Calculated properties

amorphous SiO2 with OSiMe3 and OH coverages of 2.1 and 2.1 nm⁻² respectively, recoil ejection of Si(OH)2 from the surface, 17.43 eV center-of-mass recoil of Si(OH)2 along the outward normal, with its Si atom 4.83 Å below the highest atom and 2 Si-O bonds to the substrate, cell area 1.45 nm², T = 0 K, one trajectory by r2SCAN molecular dynamics (remark: may be off, as the trajectory didn't conserve energy well; a learned potential made the glass) => gain in potential energy (at 340.7 fs) 12.64 eV, gain in potential energy (at 395.72 fs) 12.94 eV, gain in potential energy (at 454.26 fs) 12.22 eV, gain in potential energy (at 501.87 fs) 12.37 eV
fluorinated m-HfO2(-111) holding 18.3 F/nm², after 4.6/nm² exchanges of O for 2 F, one impact of a neutral 25 eV Ar atom, incidence ⊥ surface, F 0.85 Å off the incident axis at depth 2.1 Å, Hf 1.61 Å off it at depth 2.9 Å, slab T = 0 K, depth from the top host atom (+ below, − above) by r2SCAN molecular dynamics (remark: the total energy wasn't well conserved; one trajectory, not a mean) => gain in potential energy (at 34.7 fs) 7.22 eV, gain in potential energy (at 39 fs) 7.23 eV, gain in potential energy (at 62.5 fs) 11.24 eV, gain in potential energy (at 110.1 fs) 15.38 eV, gain in potential energy (at 181.9 fs) 11.92 eV, gain in potential energy (at 223.9 fs) 10.30 eV